Computed values

With HSE06, we obtain for beryllium in an interstitial position in zinc-blende GaP (in the lowest-energy configuration along its migration path) (remark: not checked against measurements) a relaxation volume for q = +2, EF at the VBM of 9.4 Å^3 and a relaxation volume ΔV_rel of the +2 charge state, Fermi energy at the conduction band edge of 2.9 Å^3.
Calculations on a selenium substitutional on oxygen in zincite (ZnO) (lowest-energy structure taken separately for each charge) with HSEsol (remark: not checked against measurements) yield a relaxation volume of the defect with charge 0 of 15.2 Å^3, a strain derivative of the formation energy in charge state 0 under tensile biaxial strain in the (001) plane of -143 meV/% and a strain derivative of the defect formation energy under uniaxial tension along [100], charge state 0 of -39 meV/%.
With r2SCAN, we obtain for a gallium–vacancy defect pair (Ga_Sb–V_Sb) in cubic GaSb (lowest-energy structure taken separately for each charge) (remark: not checked against measurements) a relaxation volume for q = -1, EF at the VBM of -24.7 Å^3, a relaxation volume ΔV_rel of the -1 charge state, Fermi energy at the conduction band edge of -47.3 Å^3, a minimum dE_f/dε over defect orientations for biaxial tensile strain in the (001) plane, q = -1, EF at the VBM of 58 meV/%, a max. slope of formation energy vs. (001) biaxial tensile strain across orientational variants of the defect, q = -1, EF = VBM of 144 meV/%, a minimum ∂E_form/∂ε over orientations, uniaxial tension along [110] with lateral relaxation, charge state -1, Fermi level at Ev of 12 meV/% and a maximum strain derivative of the defect formation energy over orientations, uniaxial tension along [110], charge state -1, Fermi level at the VBM of 128 meV/%.
With DD-r²SCAN, we obtain for a beryllium–fluorine defect pair (Be_Si–F_i) in 4H-SiC (lowest-energy structure taken separately for each charge) (remark: not checked against measurements) a relaxation volume of the defect with charge 0 of 8.9 Å^3, a strain derivative of the formation energy in charge state 0 under tensile biaxial strain in the (001) plane of -128 meV/%, a lowest slope of formation energy vs. tensile strain among defect orientations, uniaxial stress along [100], charge 0 of -70 meV/% and a dE_f/dε for uniaxial stress ∥ [100] (ε > 0 in tension, q = 0, max. over orientations) of -13 meV/%.
With r2SCAN, we obtain for interstitial oxygen diffusion in TaB2 (space group P6/mmm) (highest saddle point for diffusion in the (001) plane, O coordinated by 2 B) (remark: the real crystal is probably full of vacancies, unlike this ideal one; rough, from a coarse k-mesh) a V_rel of 12.5 Å^3.
Calculations on a sulfur–vacancy defect pair (S_N–V_N) in wurtzite GaN (space group P6_3mc) (lowest-energy structure taken separately for each charge) with r2SCAN (remark: not checked against measurements) yield a relaxation volume for q = +1, EF at the VBM of 11.2 Å^3, a relaxation volume ΔV_rel of the +1 charge state, Fermi energy at the conduction band edge of 16.9 Å^3, a slope of defect formation energy vs. (001) biaxial tensile strain, charge state +1, Fermi level at VBM of -212 meV/%, a minimum ∂E_form/∂ε over orientations, uniaxial tension along [100] with lateral relaxation, charge state +1, Fermi level at Ev of -114 meV/% and a maximum strain derivative of the defect formation energy over orientations, uniaxial tension along [100], charge state +1, Fermi level at the VBM of -22 meV/%.
With r2SCAN, we obtain for a carbon–lanthanum defect pair (C_O–La_Hf) in monoclinic HfO2 (lowest-energy structure taken separately for each charge) (remark: not checked against measurements) a relaxation volume for q = -2, EF at the VBM of 21.8 Å^3 and a relaxation volume ΔV_rel of the -2 charge state, Fermi energy at the conduction band edge of 20.0 Å^3.
Calculations on a magnesium–tungsten defect pair (Mg_Hf–W_Hf) in HfZrO4 (space group Pc) (alloy with ordered site occupancies, energetically preferred defect structure taken separately for each charge) with r2SCAN (remark: not checked against measurements) yield a relaxation volume for q = -1, EF at the VBM of -2.6 Å^3 and a relaxation volume ΔV_rel of the -1 charge state, Fermi energy at the conduction band edge of -4.7 Å^3.
With DD-r²SCAN, we obtain for a sulfur–hydrogen defect pair (S_C–H_i) in cubic diamond (C) (lowest-energy structure taken separately for each charge) a relaxation volume for q = -1, EF at the VBM of 11.4 Å^3, a relaxation volume ΔV_rel of the -1 charge state, Fermi energy at the conduction band edge of 10.5 Å^3, a minimum dE_f/dε over defect orientations for biaxial tensile strain in the (001) plane, q = -1, EF at the VBM of -733 meV/%, a max. slope of formation energy vs. (001) biaxial tensile strain across orientational variants of the defect, q = -1, EF = VBM of -528 meV/%, a minimum ∂E_form/∂ε over orientations, uniaxial tension along [110] with lateral relaxation, charge state -1, Fermi level at Ev of -611 meV/% and a maximum strain derivative of the defect formation energy over orientations, uniaxial tension along [110], charge state -1, Fermi level at the VBM of -114 meV/%.
With HSE06, we obtain for S on N's site next to a vacancy of N in wurtzite AlN (space group P63mc) (in its lowest form at each charge) (remark: not checked against measurements) a relaxation volume of the defect with charge 0 of 13.2 Å^3, a strain derivative of the formation energy in charge state 0 under tensile biaxial strain in the (001) plane of -228 meV/%, a lowest slope of formation energy vs. tensile strain among defect orientations, uniaxial stress along [100], charge 0 of -133 meV/% and a dE_f/dε for uniaxial stress ∥ [100] (ε > 0 in tension, q = 0, max. over orientations) of -33 meV/%.
Calculations on a phosphorus–yttrium defect pair (P_Si–Y_Hf) in HfSiO4 (space group I4_1/amd) (lowest-energy structure taken separately for each charge) with DD-r²SCAN (remark: not checked against measurements) yield a relaxation volume of the defect with charge 0 of 6.6 Å^3, a strain derivative of the formation energy in charge state 0 under tensile biaxial strain in the (001) plane of -192 meV/% and a strain derivative of the defect formation energy under uniaxial tension along [100], charge state 0 of -91 meV/%.
Calculations on platinum in an interstitial position in alpha-quartz GeO2 (in the lowest-energy configuration along its migration path) with PBEsol (remark: a rival form or path lies close; not checked against measurements) yield a relaxation volume for q = +2, EF at the VBM of 7.5 Å^3 and a relaxation volume ΔV_rel of the +2 charge state, Fermi energy at the conduction band edge of 17.4 Å^3.
Calculations on a carbon–phosphorus defect pair (C_P–P_In) in cubic InP (space group F-43m) (lowest-energy structure taken separately for each charge) with HSE06 yield a relaxation volume for q = +1, EF at the VBM of -42.2 Å^3, a relaxation volume ΔV_rel of the +1 charge state, Fermi energy at the conduction band edge of -28.0 Å^3, a slope of defect formation energy vs. (001) biaxial tensile strain, charge state +1, Fermi level at VBM of 170 meV/%, a minimum ∂E_form/∂ε over orientations, uniaxial tension along [110] with lateral relaxation, charge state +1, Fermi level at Ev of 74 meV/% and a maximum strain derivative of the defect formation energy over orientations, uniaxial tension along [110], charge state +1, Fermi level at the VBM of 94 meV/%.
With HSE06, we obtain for C on B's site next to Si on B's site in BN (space group F-43m) (in its lowest form at each charge) (remark: not checked against measurements) a relaxation volume of the defect with charge 0 of 8.1 Å^3, a min. slope of formation energy vs. (001) biaxial tensile strain across orientational variants of the defect, charge 0 of -346 meV/%, a max. slope of formation energy vs. (001) biaxial tensile strain across orientational variants of the defect, charge 0 of -259 meV/%, a lowest slope of formation energy vs. tensile strain among defect orientations, uniaxial stress along [110], charge 0 of -279 meV/% and a dE_f/dε for uniaxial stress ∥ [110] (ε > 0 in tension, q = 0, max. over orientations) of -71 meV/%.
With r2SCAN, we obtain for ruthenium in an interstitial position in θ-Al2O3 (in the lowest-energy configuration along its migration path) (remark: not checked against measurements) a relaxation volume for q = +1, EF at the VBM of 15.1 Å^3 and a relaxation volume ΔV_rel of the +1 charge state, Fermi energy at the conduction band edge of 22.3 Å^3.
Calculations on N at a vacancy of Au near Au on Al's site in AuAl (space group P2_1/m) (replacing one 2e Al atom whose nearest neighbor is Au at 2.61 Å, cell with β = 92°) with r2SCAN (remark: may depend on the cell's size) yield a point-defect relaxation volume from a 240-site supercell calculation of 0.5 Å^3, a distance from the point-defect atom to the closest aluminum atom of 1.85 Å and a net atomic charge of the N defect atom from Bader analysis of -2.55 e.